First-principles data

Within Boltzmann equation in r2SCAN, CuInSiTe4 [#82] is found to have a relative coherence contribution to the lattice thermal conductivity at room temperature (BTE, r2SCAN) of 1.07 %, a κL,max/κL,min at room temperature (r2SCAN, BTE) of 1.46, a smallest principal value of the lattice thermal conductivity tensor at room temperature from the Boltzmann transport equation with r²SCAN of 3.63 W m⁻¹ K⁻¹, a ⟨Γ/ω⟩ (phonon BTE, r2SCAN, 300 K) of 1.22 % and a κl,avg at room temperature (r²SCAN) of 4.19 W m⁻¹ K⁻¹.
Within Boltzmann equation in r2SCAN, CoPt3O6 [#65] is found to have a relative coherence contribution to the lattice thermal conductivity at room temperature (BTE, r2SCAN) of 0.73 % and a mean phonon Γ/ω (r2SCAN, 300 K) of 1.0 %.
Within Boltzmann equation in r2SCAN, ilmenite-type magnesium metastannate [#148] is found to have a relative coherence contribution to the lattice thermal conductivity at room temperature (BTE, r2SCAN) of 2.00 %, a κL,max/κL,min at room temperature (r2SCAN, BTE) of 1.07, a smallest principal value of the lattice thermal conductivity tensor at room temperature from the Boltzmann transport equation with r²SCAN of 13.11 W m⁻¹ K⁻¹, a ⟨Γ/ω⟩ (phonon BTE, r2SCAN, 300 K) of 1.20 %, a mean κ_lat at room temperature obtained by solving the phonon Boltzmann equation with r2SCAN force constants of 13.75 W m⁻¹ K⁻¹ and a r2SCAN orientationally averaged lattice thermal conductivity κ_lat for 20 nm grains at room temperature of 4.06 W m⁻¹ K⁻¹. In experiments on MgSnO3 (phase not stated), the thermal conductivity is 0.0761 W/(cm K) (317.3 K, bulk density 5.18 g/cm3, water absorption 0.26%).
Within Boltzmann equation in r2SCAN, Mg4ZnSe5 [R3m] is found to have a relative coherence contribution to the lattice thermal conductivity at room temperature (BTE, r2SCAN) of 0.92 %, a κL,max/κL,min at room temperature (r2SCAN, BTE) of 1.41, a smallest principal value of the lattice thermal conductivity tensor at room temperature from the Boltzmann transport equation with r²SCAN of 11.01 W m⁻¹ K⁻¹, a ⟨Γ/ω⟩ (phonon BTE, r2SCAN, 300 K) of 0.81 % and a mean κ_lat at room temperature obtained by solving the phonon Boltzmann equation with r2SCAN force constants of 14.02 W m⁻¹ K⁻¹.
Within Boltzmann equation in r2SCAN+rVV10, Bi2TeS2 [#166] is found to have a relative coherence contribution to the lattice thermal conductivity at room temperature (BTE, r2SCAN) of 8.00 %, a κL,max/κL,min at room temperature (r2SCAN, BTE) of 3.26, a smallest principal value of the lattice thermal conductivity tensor at room temperature from the Boltzmann transport equation with r²SCAN of 0.73 W m⁻¹ K⁻¹, a ⟨Γ/ω⟩ (phonon BTE, r2SCAN, 300 K) of 4.50 % and a mean κ_lat at room temperature obtained by solving the phonon Boltzmann equation with r2SCAN force constants of 1.83 W m⁻¹ K⁻¹.
CrNbO4 [C2/m] was studied in Boltzmann equation in r2SCAN, where its relative coherence contribution to the lattice thermal conductivity at room temperature (BTE, r2SCAN) equals 1.51 % and its ⟨Γ/ω⟩ (phonon BTE, r2SCAN, 300 K) equals 0.96 %.
Within Boltzmann equation in r2SCAN, Li2Ti4O9 [#165] is found to have a relative coherence contribution to the lattice thermal conductivity at room temperature (BTE, r2SCAN) of 20.09 %, a κL,max/κL,min at room temperature (r2SCAN, BTE) of 1.11, a smallest principal value of the lattice thermal conductivity tensor at room temperature from the Boltzmann transport equation with r²SCAN of 3.85 W m⁻¹ K⁻¹, a ⟨Γ/ω⟩ (phonon BTE, r2SCAN, 300 K) of 3.55 % and a κl,avg at room temperature (r²SCAN) of 3.99 W m⁻¹ K⁻¹.
pyrochlore lutetium stannate was studied in Boltzmann equation in r2SCAN, where its relative coherence contribution to the lattice thermal conductivity at room temperature (BTE, r2SCAN) equals 24.82 %, its κL,max/κL,min at room temperature (r2SCAN, BTE) equals 1.00, its r2SCAN phonon thermal conductivity κph in the direction of poorest heat conduction at room temperature equals 2.38 W m⁻¹ K⁻¹, its ⟨Γ/ω⟩ (phonon BTE, r2SCAN, 300 K) equals 5.86 % and its mean κ_lat at room temperature obtained by solving the phonon Boltzmann equation with r2SCAN force constants equals 2.38 W m⁻¹ K⁻¹.
γ-dicalcium silicate was studied in Boltzmann equation in r2SCAN, where its relative coherence contribution to the lattice thermal conductivity at room temperature (BTE, r2SCAN) equals 5.72 %, its κL,max/κL,min at room temperature (r2SCAN, BTE) equals 1.69, its smallest principal value of the lattice thermal conductivity tensor at room temperature from the Boltzmann transport equation with r²SCAN equals 5.28 W m⁻¹ K⁻¹, its ⟨Γ/ω⟩ (phonon BTE, r2SCAN, 300 K) equals 1.45 % and its κl,avg at room temperature (r²SCAN) equals 7.44 W m⁻¹ K⁻¹.
Within Boltzmann equation in r2SCAN+rVV10, AgCd2AlSe4 [#121] is found to have a relative coherence contribution to the lattice thermal conductivity at room temperature (BTE, r2SCAN) of 6.00 %, a κL,max/κL,min at room temperature (r2SCAN, BTE) of 1.03, a smallest principal value of the lattice thermal conductivity tensor at room temperature from the Boltzmann transport equation with r²SCAN of 1.61 W m⁻¹ K⁻¹, a ⟨Γ/ω⟩ (phonon BTE, r2SCAN, 300 K) of 3.80 % and a mean κ_lat at room temperature obtained by solving the phonon Boltzmann equation with r2SCAN force constants of 1.63 W m⁻¹ K⁻¹.
HgGa4As4Se [#160] was studied in Boltzmann equation in r2SCAN, where its relative coherence contribution to the lattice thermal conductivity at room temperature (BTE, r2SCAN) equals 3.23 %, its κL,max/κL,min at room temperature (r2SCAN, BTE) equals 5.14, its smallest principal value of the lattice thermal conductivity tensor at room temperature from the Boltzmann transport equation with r²SCAN equals 1.07 W m⁻¹ K⁻¹, its ⟨Γ/ω⟩ (phonon BTE, r2SCAN, 300 K) equals 2.63 % and its κl,avg at room temperature (r²SCAN) equals 4.04 W m⁻¹ K⁻¹.
Zn3BeO4 [I-42m] was studied in Boltzmann equation in r2SCAN, where its relative coherence contribution to the lattice thermal conductivity at room temperature (BTE, r2SCAN) equals 1.00 %, its κL,max/κL,min at room temperature (r2SCAN, BTE) equals 1.10, its smallest principal value of the lattice thermal conductivity tensor at room temperature from the Boltzmann transport equation with r²SCAN equals 21.67 W m⁻¹ K⁻¹, its ⟨Γ/ω⟩ (phonon BTE, r2SCAN, 300 K) equals 0.90 %, its mean κ_lat at room temperature obtained by solving the phonon Boltzmann equation with r2SCAN force constants equals 23.09 W m⁻¹ K⁻¹ and its r2SCAN orientationally averaged lattice thermal conductivity κ_lat for 20 nm grains at room temperature equals 5.4 W m⁻¹ K⁻¹.
Within Boltzmann equation in r2SCAN, ZnP [#61] is found to have a relative coherence contribution to the lattice thermal conductivity at room temperature (BTE, r2SCAN) of 3.00 %, a ratio of the largest to the smallest principal lattice thermal conductivity at room temperature calculated with r2SCAN of 1.32, a r2SCAN phonon thermal conductivity κph in the direction of poorest heat conduction at room temperature of 4.44 W m⁻¹ K⁻¹, a mean phonon Γ/ω (r2SCAN, 300 K) of 2.3 % and a mean κ_lat at room temperature obtained by solving the phonon Boltzmann equation with r2SCAN force constants of 5.14 W m⁻¹ K⁻¹.
Within Boltzmann equation in r2SCAN, hexagonal YGaO3 [#185] is found to have a relative coherence contribution to the lattice thermal conductivity at room temperature (BTE, r2SCAN) of 6.83 %, a κL,max/κL,min at room temperature (r2SCAN, BTE) of 1.54, a smallest principal value of the lattice thermal conductivity tensor at room temperature from the Boltzmann transport equation with r²SCAN of 9.55 W m⁻¹ K⁻¹, a ⟨Γ/ω⟩ (phonon BTE, r2SCAN, 300 K) of 2.78 % and a κl,avg at room temperature (r²SCAN) of 11.3 W m⁻¹ K⁻¹.
Within Boltzmann equation in r2SCAN, CaAs2O6 [#162] is found to have a relative coherence contribution to the lattice thermal conductivity at room temperature (BTE, r2SCAN) of 1.92 %, a κL,max/κL,min at room temperature (r2SCAN, BTE) of 2.80, a smallest principal value of the lattice thermal conductivity tensor at room temperature from the Boltzmann transport equation with r²SCAN of 7.75 W m⁻¹ K⁻¹, a ⟨Γ/ω⟩ (phonon BTE, r2SCAN, 300 K) of 0.85 % and a κl,avg at room temperature (r²SCAN) of 17.07 W m⁻¹ K⁻¹.
wolframite indium tantalate [#13] was studied in Boltzmann equation in r2SCAN, where its relative coherence contribution to the lattice thermal conductivity at room temperature (BTE, r2SCAN) equals 2.60 %, its ratio of the largest to the smallest principal lattice thermal conductivity at room temperature calculated with r2SCAN equals 1.68, its r2SCAN phonon thermal conductivity κph in the direction of poorest heat conduction at room temperature equals 9.54 W m⁻¹ K⁻¹, its mean phonon Γ/ω (r2SCAN, 300 K) equals 1.4 % and its mean κ_lat at room temperature obtained by solving the phonon Boltzmann equation with r2SCAN force constants equals 12.76 W m⁻¹ K⁻¹.
Y4Te2SeS4 [#12] was studied in Boltzmann equation in r2SCAN+rVV10, where its relative coherence contribution to the lattice thermal conductivity at room temperature (BTE, r2SCAN) equals 5.61 %, its κL,max/κL,min at room temperature (r2SCAN, BTE) equals 1.22, its smallest principal value of the lattice thermal conductivity tensor at room temperature from the Boltzmann transport equation with r²SCAN equals 2.68 W m⁻¹ K⁻¹, its ⟨Γ/ω⟩ (phonon BTE, r2SCAN, 300 K) equals 1.64 % and its r²SCAN+rVV10 κl,avg at room temperature equals 2.97 W m⁻¹ K⁻¹.
Within Boltzmann equation in r2SCAN, Bi2NiO6 [#136] is found to have a relative coherence contribution to the lattice thermal conductivity at room temperature (BTE, r2SCAN) of 2.59 % and a ⟨Γ/ω⟩ (phonon BTE, r2SCAN, 300 K) of 1.58 %.
dolomite calcium magnesium carbonate [#148] was studied in Boltzmann equation in r2SCAN+rVV10, where its relative coherence contribution to the lattice thermal conductivity at room temperature (BTE, r2SCAN) equals 5.34 %, its κL,max/κL,min at room temperature (r2SCAN, BTE) equals 1.23, its minimum over directions of the lattice thermal conductivity (LTC) at room temperature using r²SCAN with a dispersion correction equals 6.43 W m⁻¹ K⁻¹, its ⟨Γ/ω⟩ (phonon BTE, r2SCAN, 300 K) equals 1.72 % and its mean κ_lat at room temperature obtained by solving the phonon Boltzmann equation with r2SCAN force constants equals 7.42 W m⁻¹ K⁻¹. As measured, it has a thermal conductivity of 5.5 W/(m K) (dolomite).
K2Mg2O3 [#14] was studied in Boltzmann equation in r2SCAN, where its relative coherence contribution to the lattice thermal conductivity at room temperature (BTE, r2SCAN) equals 7.72 %, its κL,max/κL,min at room temperature (r2SCAN, BTE) equals 1.30, its smallest principal value of the lattice thermal conductivity tensor at room temperature from the Boltzmann transport equation with r²SCAN equals 4.94 W m⁻¹ K⁻¹, its ⟨Γ/ω⟩ (phonon BTE, r2SCAN, 300 K) equals 1.80 % and its κl,avg at room temperature (r²SCAN) equals 5.45 W m⁻¹ K⁻¹.
Within Boltzmann equation in r2SCAN, NaLuO2 [#166] is found to have a relative coherence contribution to the lattice thermal conductivity at room temperature (BTE, r2SCAN) of 1.54 %, a κL,max/κL,min at room temperature (r2SCAN, BTE) of 2.74, a smallest principal value of the lattice thermal conductivity tensor at room temperature from the Boltzmann transport equation with r²SCAN of 5.05 W m⁻¹ K⁻¹, a ⟨Γ/ω⟩ (phonon BTE, r2SCAN, 300 K) of 2.40 % and a κl,avg at room temperature (r²SCAN) of 10.9 W m⁻¹ K⁻¹.
MnPt2Se6 [#12] was studied in Boltzmann equation in r2SCAN+rVV10, where its relative coherence contribution to the lattice thermal conductivity at room temperature (BTE, r2SCAN) equals 0.24 % and its ⟨Γ/ω⟩ (phonon BTE, r2SCAN, 300 K) equals 0.36 %.
Within Boltzmann equation in r2SCAN, strontium metatantalate (SrTa2O6) [#62] is found to have a relative coherence contribution to the lattice thermal conductivity at room temperature (BTE, r2SCAN) of 10.95 % and a ⟨Γ/ω⟩ (phonon BTE, r2SCAN, 300 K) of 2.05 %.
Within Boltzmann equation in r2SCAN, LiCaP [#62] is found to have a relative coherence contribution to the lattice thermal conductivity at room temperature (BTE, r2SCAN) of 4.00 %, a κL,max/κL,min at room temperature (r2SCAN, BTE) of 1.66, a smallest principal value of the lattice thermal conductivity tensor at room temperature from the Boltzmann transport equation with r²SCAN of 3.48 W m⁻¹ K⁻¹, a ⟨Γ/ω⟩ (phonon BTE, r2SCAN, 300 K) of 1.50 % and a κl,avg at room temperature (r²SCAN) of 4.69 W m⁻¹ K⁻¹.
Within Boltzmann equation in r2SCAN, ZnInPS [#160] is found to have a relative coherence contribution to the lattice thermal conductivity at room temperature (BTE, r2SCAN) of 0.54 %, a ratio of the largest to the smallest principal lattice thermal conductivity at room temperature calculated with r2SCAN of 1.22, a r2SCAN phonon thermal conductivity κph in the direction of poorest heat conduction at room temperature of 12.41 W m⁻¹ K⁻¹, a mean phonon Γ/ω (r2SCAN, 300 K) of 2.0 % and a mean κ_lat at room temperature obtained by solving the phonon Boltzmann equation with r2SCAN force constants of 13.33 W m⁻¹ K⁻¹.
Within Boltzmann equation in r2SCAN+rVV10, SrAgTeF [#129] is found to have a relative coherence contribution to the lattice thermal conductivity at room temperature (BTE, r2SCAN) of 14.26 %, a κL,max/κL,min at room temperature (r2SCAN, BTE) of 1.44, a smallest principal value of the lattice thermal conductivity tensor at room temperature from the Boltzmann transport equation with r²SCAN of 0.73 W m⁻¹ K⁻¹, a ⟨Γ/ω⟩ (phonon BTE, r2SCAN, 300 K) of 7.94 % and a mean κ_lat at room temperature obtained by solving the phonon Boltzmann equation with r2SCAN force constants of 0.95 W m⁻¹ K⁻¹.
CuAu-type In0.5Ga0.5As was studied in Boltzmann equation in r2SCAN+rVV10, where its relative coherence contribution to the lattice thermal conductivity at room temperature (BTE, r2SCAN) equals 0.25 %, its κL,max/κL,min at room temperature (r2SCAN, BTE) equals 1.14, its smallest principal value of the lattice thermal conductivity tensor at room temperature from the Boltzmann transport equation with r²SCAN equals 19.13 W m⁻¹ K⁻¹, its ⟨Γ/ω⟩ (phonon BTE, r2SCAN, 300 K) equals 0.83 % and its mean κ_lat at room temperature obtained by solving the phonon Boltzmann equation with r2SCAN force constants equals 20.91 W m⁻¹ K⁻¹. Measurements on In0.5Ga0.5As (alloy, F-43m) find a thermal conductivity of 0.05 W/(cm K) (polycrystal, lattice part, minimum of the alloy series).
Within Boltzmann equation in r2SCAN, SrAlTaO5 [C2/c] is found to have a relative coherence contribution to the lattice thermal conductivity at room temperature (BTE, r2SCAN) of 9.29 %, a κL,max/κL,min at room temperature (r2SCAN, BTE) of 1.89, a r2SCAN phonon thermal conductivity κph in the direction of poorest heat conduction at room temperature of 3.13 W m⁻¹ K⁻¹, a ⟨Γ/ω⟩ (phonon BTE, r2SCAN, 300 K) of 2.29 % and a mean κ_lat at room temperature obtained by solving the phonon Boltzmann equation with r2SCAN force constants of 4.38 W m⁻¹ K⁻¹.
Within Boltzmann equation in r2SCAN+rVV10, wurtzite MgTe [P63mc] is found to have a relative coherence contribution to the lattice thermal conductivity at room temperature (BTE, r2SCAN) of 0.24 %, a maximum-to-minimum directional phonon thermal conductivity ratio at room temperature from vdW-corrected r²SCAN of 1.2, a minimum over directions of the lattice thermal conductivity (LTC) at room temperature using r²SCAN with a dispersion correction of 12.61 W m⁻¹ K⁻¹, a mean relative phonon linewidth at room temperature (dispersion-corrected r2SCAN) of 0.9 % and a mean κ_lat at room temperature obtained by solving the phonon Boltzmann equation with r2SCAN force constants of 13.44 W m⁻¹ K⁻¹.
Within Boltzmann equation in r2SCAN+rVV10, ordered Mg0.5Hg0.25Zn0.25Te [#121] is found to have a relative coherence contribution to the lattice thermal conductivity at room temperature (BTE, r2SCAN) of 3.93 %, a κL,max/κL,min at room temperature (r2SCAN, BTE) of 1.28, a smallest principal value of the lattice thermal conductivity tensor at room temperature from the Boltzmann transport equation with r²SCAN of 1.62 W m⁻¹ K⁻¹, a ⟨Γ/ω⟩ (phonon BTE, r2SCAN, 300 K) of 1.86 %, a mean κ_lat at room temperature obtained by solving the phonon Boltzmann equation with r2SCAN force constants of 1.93 W m⁻¹ K⁻¹ and an average lattice thermal conductivity at room temperature for a grain size of 50 nm (r2SCAN+rVV10) of 1 W m⁻¹ K⁻¹.
Mg2CdO3 [#164] was studied in Boltzmann equation in r2SCAN, where its relative coherence contribution to the lattice thermal conductivity at room temperature (BTE, r2SCAN) equals 3.72 %, its κL,max/κL,min at room temperature (r2SCAN, BTE) equals 1.46, its r2SCAN phonon thermal conductivity κph in the direction of poorest heat conduction at room temperature equals 7.99 W m⁻¹ K⁻¹, its ⟨Γ/ω⟩ (phonon BTE, r2SCAN, 300 K) equals 1.88 % and its mean κ_lat at room temperature obtained by solving the phonon Boltzmann equation with r2SCAN force constants equals 10.44 W m⁻¹ K⁻¹.
MgZn2S3 [#44] was studied in Boltzmann equation in r2SCAN+rVV10, where its relative coherence contribution to the lattice thermal conductivity at room temperature (BTE, r2SCAN) equals 0.73 % and its ⟨Γ/ω⟩ (phonon BTE, r2SCAN, 300 K) equals 1.39 %.